monoclinic In₅La₄Zn₃ [Pm, #6]
functional: r²SCAN
average volume per atom: 26 Å³/atom

Ba2InGe [P21/m]
functional: r²SCAN
average volume per atom: 37 Å³/atom

TaNb6Ir [Cmmm]
functional: r²SCAN
average volume per atom: 17 Å³/atom

PdGeTe3 [C2/m]
functional: r²SCAN+rVV10
average volume per atom: 30 Å³/atom

cubic CeCu₆IO₈ [Fm-3m, #225]
functional: r²SCAN
average volume per atom: 13 Å³/atom

orthorhombic AlBa₃Zn₃ [Cmcm, #63]
functional: r²SCAN
average volume per atom: 31 Å³/atom

monoclinic La₃Si₂Zn₄ [C2/m, #12]
functional: r²SCAN
average volume per atom: 23 Å³/atom

triclinic C₂₄H₂₄N₆O₈S₂Zn [P-1, #2]
functional: r²SCAN+rVV10
average volume per atom: 9 Å³/atom

monoclinic O₁₂P₄Sn [C2/c, #15]
functional: r²SCAN
average volume per atom: 13 Å³/atom

Hf5Ni2Ir [I4/mcm]
functional: r²SCAN
average volume per atom: 18 Å³/atom

tetragonal AgAlSn₂Sr [I-4m2, #119]
functional: r²SCAN
average volume per atom: 26 Å³/atom

tetragonal Br₄LiTl [I-4, #82]
functional: r²SCAN+rVV10
average volume per atom: 31 Å³/atom